Computed values

Crystal, Case, Theory, Remark, Result
the aqueous cleavage of the Ge-Ge bond of GeH2(GeH3)-GeH3 (a cluster model of germanium) by F⁻, "3 further explicit waters, etchant at 1 mol/L, direct path with no adduct", DLPNO-CCSD(T)/CBS//B3LYP-D4 plus ωB97M-V/SMD solvation, this method missed its lab check, "reactant-complex free energy at 25 °C, referenced to the free reactants 37.6 kJ/mol; intermediate free energy referenced to the free reactants (bond broken, entering group bonded to the centre, 25 °C) 145.2 kJ/mol; free energy of the Ge–O bond-forming/H-transfer transition state TS2 at 25 °C relative to the reactants at infinite separation 178.8 kJ/mol; G(product complex) − G(separated reactants) at 25 °C 85.5 kJ/mol"
"the aqueous cleavage of the Sn-O bond of Sn(OH)3-OGa(OH)2(H2O) (a cluster model of an oxide of In, Ga, Zn or Sn, such as IGZO or ITO) by HF", "3 further explicit waters, etchant at 1 mol/L, a path on which the metal first binds the new group", PBE0-D3(BJ)/SMD//B3LYP-D4, "this method missed its lab check; includes the metal's uptake of water; the metal may hold too few waters; forms with a further bridge, which can be much lower, were left out", "reactant-complex free energy at 25 °C, referenced to the free reactants -57.1 kJ/mol; ΔG_TS1 relative to the sum of the isolated reactants (Sn–F bond making, T = 25 °C) -18.8 kJ/mol; Gibbs energy with respect to the infinitely separated reactants of the intermediate with the bond intact and a new group other than water coordinated to the metal at 25 °C -84.2 kJ/mol; Gibbs energy of the Sn–O cleavage transition state (TS2) at 25 °C measured from the reactants at infinite separation -35.4 kJ/mol; G(product complex) − G(separated reactants) at 25 °C -72.5 kJ/mol"
"etch reaction of GeH2(GeH3)-GeH3 with NH4⁺/HF2⁻ (germanium cluster model, Ge-Ge bond breaking, aqueous)", "direct mechanism with no adduct intermediate, 3 additional explicit waters, preformed etchant complex at 1 mol/L", ωB97M-V/SMD//B3LYP-D4, this method missed its lab check, "reactant-complex free energy at 25 °C, referenced to the free reactants 25.7 kJ/mol; Gibbs energy of the first intermediate relative to the separated reactants (with the bond broken and a new group on the center, 25 °C) 150.3 kJ/mol; G(INT2) − G(separated reactants) at 25 °C (bond broken, new group on the center) 151.2 kJ/mol; G(product complex) − G(separated reactants) at 25 °C 29.4 kJ/mol"
Si-Si cleavage reaction between F⁻(aq) and the Si(OH)2F-SiH3 cluster model of silicon, "associative pathway, 3 additional explicit waters, etchant concentration 1 mol/L", PBE0-D3(BJ)/SMD//B3LYP-D4, this method missed its lab check, "reactant-complex free energy at 25 °C, referenced to the free reactants 9.3 kJ/mol; ΔG_TS1 relative to the sum of the isolated reactants (Si–F bond making, T = 25 °C) 24.1 kJ/mol; G_rel of the 1st intermediate (adduct, T = 25 °C, referenced to separated reactants) 4.0 kJ/mol; ΔG(separated reactants → TS2) for Si–Si bond cleavage at 25 °C 54.3 kJ/mol; G(INT2) − G(separated reactants) at 25 °C (bond broken, new group on the center) 24.7 kJ/mol; G(product complex) − G(separated reactants) at 25 °C -88.6 kJ/mol"
aqueous cleavage of the B-O bond of B(OH)2-OH by H2O2 (keeping its O-O bond), "associative pathway, 3 additional explicit waters, etchant concentration 1 mol/L", LC-ωPBE-D3(BJ)/SMD//B3LYP-D4, this method missed its lab check, "reactant-complex free energy at 25 °C, referenced to the free reactants 26.8 kJ/mol; G_rel of the 1st intermediate (adduct, T = 25 °C, referenced to separated reactants) 61.2 kJ/mol; ΔG of the second intermediate vs. separated reactants (adduct, 25 °C) 49.6 kJ/mol; Gibbs free energy change from the isolated reactants to transition state 3 (boron–oxygen bond scission) at 25 °C 59.5 kJ/mol; G(product complex) − G(separated reactants) at 25 °C 32.9 kJ/mol"
aqueous cleavage of the Si-F bond of Si(OSiH3)3-F (a cluster model of fluorinated SiO2) by acid hydrolysis with H3O⁺, "associative pathway, 3 additional explicit waters, etchant concentration 1 mol/L", ωB97M-V/C-PCM//B3LYP-D4, "this method missed its lab check; probably too high, as the hydronium must stay beside the bond", "reactant-complex free energy at 25 °C, referenced to the free reactants 53.9 kJ/mol; ΔG_TS1 relative to the sum of the isolated reactants (Si–O bond making, T = 25 °C) 86.6 kJ/mol; free energy of the adduct intermediate relative to the isolated reactants at 25 °C 87.9 kJ/mol; G_rel of the second TS (Si–F bond rupture with 2 H transfers, 25 °C, isolated reactants = 0) 120.4 kJ/mol; G(product complex) − G(separated reactants) at 25 °C 84.7 kJ/mol"
"wet-etch step in which HF2⁻(aq) cleaves the Zn-O bond of Zn(OH)(H2O)2-OZn(OH)(H2O)2 (a cluster standing in for IGZO, ITO or another oxide of In, Ga, Zn or Sn)", "3 added explicit waters, c(etchant) = 1 mol/L, via initial addition of the new group to the metal", PBE0-D3(BJ)/SMD//B3LYP-D4, "this method missed its lab check; includes the metal's uptake of water; the metal may hold too few waters; forms with a further bridge, which can be much lower, were left out", "reactant-complex free energy at 25 °C, referenced to the free reactants -36.5 kJ/mol; ΔG_TS1 relative to the sum of the isolated reactants (Zn–F bond making, T = 25 °C) -17.4 kJ/mol; Gibbs energy with respect to the infinitely separated reactants of the intermediate with the bond intact and a new group other than water coordinated to the metal at 25 °C -37.6 kJ/mol; Gibbs energy of the second transition state relative to the separated reactants (Zn-O forms and Zn-O breaks, 25 °C) 8.0 kJ/mol; G(product complex) − G(separated reactants) at 25 °C -27.3 kJ/mol"
aqueous cleavage of the Ti-N bond of Ti(OH)3-NHTi(OH)3 (a cluster model of the oxidised surface of a nitride of Ti) by acetic acid, "3 added explicit waters, c(etchant) = 1 mol/L, via initial addition of the new group to the metal", ωB97M-V/C-PCM//B3LYP-D4, "this method missed its lab check; includes the metal's uptake of water; the metal may hold too few waters; forms with a further bridge, which can be much lower, were left out", "reactant-complex free energy at 25 °C, referenced to the free reactants -22.8 kJ/mol; ΔG_TS1 relative to the sum of the isolated reactants (Ti–O bond making, T = 25 °C) -6.1 kJ/mol; Gibbs energy with respect to the infinitely separated reactants of the intermediate with the bond intact and a new group other than water coordinated to the metal at 25 °C -22.8 kJ/mol; Gibbs energy of the Ti–N cleavage transition state (TS2) at 25 °C measured from the reactants at infinite separation -23.0 kJ/mol; G(product complex) − G(separated reactants) at 25 °C -75.5 kJ/mol"